DFT-r2SCAN run on monoclinic LaCdB5O10 (P2_1/c, #14) finished: magnetic moment per atom = 0.00 Bohr magnetons per atom
DFT-r2SCAN run on tetragonal Li4Mg5Zn16Se21Cl4 (I-4m2, #119) finished: magnetic moment per atom = 0.00 Bohr magnetons per atom